First-principles data

BiMnO3 (P4mm) by rev-vdW-DF2 → heat of formation -1.53 eV atom⁻¹
cubic AuLiMgSn (F4̄3m) by DFT-LDA → heat of formation -0.48 eV atom⁻¹
tetragonal ordered NiZnSb₀.₅As₀.₅ (P4mm) by PET-OMat-S (machine-learned potential) → heat of formation -0.11 eV atom⁻¹
monoclinic Cs₄FeO₅Sb (Cm) by PBE+U → heat of formation -1.66 eV atom⁻¹
ZnSnPAs (Pmm2) by PET-OMat-S (machine-learned potential) → heat of formation -0.19 eV atom⁻¹
tetragonal Co₂IrTa (P4/mmm) by DFT (PBEsol) → heat of formation -0.42 eV atom⁻¹
cubic perovskite AlLaO₃ by DFT (PBE) (remark: doubtful: it includes the strain energy of another functional's geometry) → heat of formation -3.23 eV atom⁻¹ [experiment: AlLaO3 (perovskite, R-3c): formation enthalpy -1801.6 kJ/mol (298 K)]
monoclinic In₆Se₇ (P2₁/m) by PET-OMat-S (machine-learned potential) → heat of formation -0.49 eV atom⁻¹
tetragonal C₂In₂Mn₃Re₃ (P4mm) by DFT (PBE) (remark: not the ground state; doubtful: it includes the strain energy of another functional's geometry) → heat of formation 0.25 eV atom⁻¹
ZrSiO4 (I41md) by MACE-MPA-0+D3(BJ) (machine-learned potential) → heat of formation -3.04 eV atom⁻¹ [experiment: ZrSiO4 (zircon, I41/amd): formation enthalpy -2033.4 kJ/mol, or -3.5125 eV/atom]
orthorhombic AuCuSn₈ (C222) by r2SCAN meta-GGA → heat of formation 0.08 eV atom⁻¹
γ′-GaNi₃ by DFT (PBEsol) → heat of formation -0.32 eV atom⁻¹
tetragonal Mo₂TaTi (P4/mmm) by r2SCAN meta-GGA (remark: doubtful: it includes the strain energy of another functional's geometry) → heat of formation -0.09 eV atom⁻¹
trigonal ordered GaAs₀.₅Sb₀.₅ (P3m1) by DFT (PBE) → heat of formation -0.22 eV atom⁻¹
tetragonal CuF₈FeNa₄ (I4/mcm) by PBE+U → heat of formation -2.60 eV atom⁻¹
IrRhAg6 (P-6m2) by r2SCAN meta-GGA → heat of formation 0.33 eV atom⁻¹